GaAl4Sb5 (I-4m2) by DFT-PBEsol -> lowest zone-centre optic mode frequency (negative when imaginary) 46.71 1/cm
Mg2Zn3Se2Te3 (R3m) by r²SCAN+D3(BJ)-ATM -> electron effective mass 0.16 m₀
WCo (R-3m), (11-20) facet, 5.4 Å thick by PBEsol+SOC -> magnetization M 0.4 μB per atom
In3GaP2As2 (P-4m2), neutral P vacancy defect (next to 2 Ga and 2 In), relative to the pure elements, supercell of 32 atoms by DFT-PBEsol -> energy of formation 2.4 eV
Pd7Au (Fm-3m), Co substituting for Pd (next to 2 Au and 10 Pd), 14.3% Co by DFT-r2SCAN -> avg. dopant–NN distance (12 neighbors) 2.765 Å
C14 Laves phase ScTc2, (10-10) facet, 4.5 Å thick by DFT (LDA) (remark: doubtful: it includes the strain energy of another functional's geometry) -> surface energy 2.7 J m-2
Fe4PtPd (P2/m) by DFT-r2SCAN (remark: doubtful) -> density of states N(E) averaged over approximately E_F ± 0.4 eV 0.754 states/eV per atom
LaAgSeTe (R-3m), neutral interstitial Se, relative to the pure elements, supercell of 32 atoms by PET-MAD-S 1.6 (machine-learned potential) -> energy of formation 0.5 eV
LiW15 (Cmmm), middle pair by r²SCAN+SOC -> density of states N(E) averaged over approximately E_F ± 0.4 eV 0.418 states/eV per atom
Cs2TaBr6 (Fm-3m), (110) surface, 11.3 Å film by r²SCAN+SOC -> density of states N(E) averaged over approximately E_F ± 0.2 eV 1.050 states/eV per atom
Y3LuS4Te2 (C2) by HLE17 (remark: doubtful) -> electron effective mass 0.94 m₀
Mg4RhNi (I422) by TM -> calculated VBM–CBM gap 0.0 eV
SnPtO4 (I41md), (110) facet, 4.6 Å thick by DFT-HSE06 -> E_vac − E_CBM 5.7 eV
Ta2Nb2Cr3 (P3m1) by DFT-PBEsol -> E_form 0.0 eV per atom
BaSrCa2Sb2O (I4mm), substitutional S impurity at the O site, 1 of 5 replaced by DFT-r2SCAN -> lattice constant a 4.903 Å, lattice parameter c 17.54 Å, avg. dopant–NN distance (5 neighbors) 2.716 Å, relative change in volume per atom 2.998 %
V2MoFe (Fm-3m), substitutional Mn impurity at the Fe site, 1 of 8 replaced by DFT-HSE06 -> density of states N(E) averaged over approximately E_F ± 0.4 eV 0.246 states/eV per atom
ZrS2 (R-3m), atomically thin sheet, 1-layer slab by r²SCAN+D3(BJ)-ATM -> energy of cleavage 0.2 J m-2
MoCoNi2 (Cmcm), (001) surface, 8.3 Å film by EAM (force field) -> surface energy 1.7 J m-2
Sb2Si2O7 (C2/m) by SevenNet-0+D3(BJ) (machine-learned potential) (remark: doubtful: it relaxed to a cell whose proportions differ from the given one's by over 8%) -> average volume per atom 13 Å³/atom
Ni3Si4 (C2/m) by MACE-MPA-0 (machine-learned potential) -> average volume per atom 13 Å³/atom
HfZr4MoN6 (P3m1), O substituting for N (site 4 of 6), 1 in 24 by DFT-HSE06 (remark: doubtful: it includes the strain energy of another functional's geometry) -> substitution energy E_sub -1.5 eV
NbRu5NiAl5 (I-4m2), neutral Al vacancy defect (site 3 of 3), supercell size: 24 atoms by DFT-r2SCAN -> density of states N(E) averaged over approximately E_F ± 0.4 eV 0.586 states/eV per atom
Sr3Ca3As4P2 (P-62m), neutral P vacancy, 36-atom cell by BLYP -> calculated occupied-unoccupied gap 0.000 eV
Ti4VGe3 (I4/mcm) by DFT-r2SCAN -> lattice constant a 9.914 Å, lattice parameter c 5.008 Å, density ρ 6.211 g/cm^3, average distance from each atom to its closest neighbor 2.582 Å, mean V–neighbor distance (6 nearest neighbors) 2.530 Å
IrCo2Pt (R-3m) by PBEsol+DMFT -> largest long-lived d-shell local moment in the paramagnetic state 0.929 Bohr magnetons, largest instantaneous d-electron local moment 1.691 Bohr magnetons, quasiparticle mass enhancement 1/Z 2.123
YRuZn4 (F-43m), neutral Y-on-Zn antisite, supercell size: 24 atoms by DFT-r2SCAN -> average outward displacement of the defect's nearest neighbors 0.139 Å, maximum change in position of a host atom 0.159 Å
SrMg2As2 (P-3m1), (11-20) facet, 8.8 Å thick by vdW-DF-cx -> calculated direct gap E_g,dir 1.391 eV
MgAu4CuAl2 (R-3m), neutral interstitial O, supercell size: 32 atoms by DFT-PBEsol -> density of states N(E) averaged over approximately E_F ± 0.4 eV 0.268 states/eV per atom
Sc2In3GaN6 (C2/m), (100) facet, 9.6 Å thick by HISS+SOC -> E_vac − E_CBM 4.0 eV
Mo2P3 (P-6m2), substitutional Se impurity at the P site (6-fold site), 1 of 21 replaced by DFT-r2SCAN -> lattice constant a 3.322 Å, lattice parameter c 8.228 Å, avg. dopant–NN distance (6 neighbors) 2.526 Å, relative change in volume per atom 0.957 %
Ca6Cu2PdAu3 (Cmmm) by SevenNet-0 (machine-learned potential) -> VRH shear modulus G 18.05 GPa, isotropic Young's modulus in the Voigt–Reuss–Hill (VRH) scheme 48.00 GPa, maximum zone-centre vibrational frequency of the computational cell 194.3 1/cm, energy relative to the composition-weighted average of Ca2PdAu and Ca2CuAu in their P4/mmm forms -4.249 meV per atom, VRH Poisson's ratio 0.330, longitudinal wave velocity of the polycrystalline aggregate 3.353 km/s
NbCr2W2 (Cm) by DFT-r2SCAN -> density of states N(E) averaged over approximately E_F ± 0.4 eV 0.524 states/eV per atom, energy relative to the composition-weighted average of Cr3W2 and Nb3W2 in their C2/m forms 20.07 meV per atom